CaPdLiZn (space group R3m) / DFT-HSE06 / atomic volume: 21.0 Å3/atom
MgZn5S2Se4 (space group Cm), -1.5% uniaxial strain along [001] / MACE-MPA-0 (machine-learned potential) / atomic volume: 22.9 Å3/atom
Ba$_3$Sb$_2$O$_8$ (space group R$\bar{3}$m), +2.4% biaxial strain parallel to (0001) / PBEsol+D3 / atomic volume: 17.5 Å3/atom
BiAsSe (space group C2/m), 2 GPa / BEEF-vdW / atomic volume: 27.9 Å3/atom
BaMg$_2$O$_3$ (space group Immm) / DFT-PBEsol / atomic volume: 13.1 Å3/atom
ScGa3N3As (space group P3m1) / DFT-PBEsol / atomic volume: 14.5 Å3/atom
Hf$_3$TiCN$_3$ (space group Pm$\bar{3}$m) / DFT-PBEsol / atomic volume: 11.2 Å3/atom
Zn$_6$SeTe$_5$ (space group Pmm2) / DFT-HSE06 / atomic volume: 28.0 Å3/atom